DFT results

Q: What does DFT-r2SCAN give for CoSY2 (space group Cmcm)?
A: The nearest neighbours (Co–Co) is 2.24 Å and the nearest neighbours (Y–S) is 2.73 Å.

Task: estimate the r²SCAN+rVV10 result for GeSe2Zn (space group R3m).
Answer: formation energy -0.4 eV/atom

Task: estimate the r²SCAN+rVV10 result for Ba2Sn2Sb3 (space group C2/m).
Answer: states at the Fermi level 0.21 per eV per atom

Task: estimate the r²SCAN+SOC result for LiAuSe (space group Fddd).
Answer: valence spin splitting 0.00 meV, valence spin splitting coefficient α 0.00 eV Å, conduction spin splitting 0.00 meV and conduction spin splitting coefficient α 0.00 eV Å

Task: estimate the r²SCAN+U result for AgNiPdO4 (space group Imma).
Answer: bulk modulus 150 GPa

Q: What does r²SCAN+rVV10 give for AgRaSe3Y (space group Cmcm)?
A: The electrons per atom (filled shells, Ag 4d) is 9.8, the band centre from the valence band top (filled shells, Ag 4d) is -3.91 eV, the electrons per atom (filled shells, Y 4d) is 1.8, the electrons per atom (filled shells, Se 4p) is 5.0 and the band centre from the valence band top (filled shells, Se 4p) is -2.21 eV.

Q: What does DFT-r2SCAN give for CsNaCeO3 (space group P21/m)?
A: The nearest neighbours (Ce–O) is 2.14 Å, the nearest neighbours (Na–O) is 2.26 Å and the nearest neighbours (Cs–O) is 2.87 Å.

Q: What does DFT-r2SCAN give for FrInTl2 (space group P21/m)?
A: The interband ε2 (3 eV) is 9.0 and the interband ε2 (5 eV) is 2.4.

Task: estimate the DFT-r2SCAN result for MgCu (space group R-3m).
Answer: states at the Fermi level per eV per atom of its element (Cu 3d) 0.095

Task: estimate the DFT-r2SCAN result for Ti2PdPt (space group Cmmm).
Answer: colour CIELAB (L*) 78, colour CIELAB (a*) 2, colour CIELAB (b*) 5 and colour CIELAB (C*) 6

Q: What does DFT-r2SCAN give for Sc4PdPt2Au (space group R-3m)?
A: The formation energy is -1.1 eV/atom.

Task: estimate the DFT-r2SCAN result for iridium-193 Mössbauer spectra of Cu2IrZr (space group I4/mmm).
Answer: isomer shift against Ir metal (Ir) 1.04 mm/s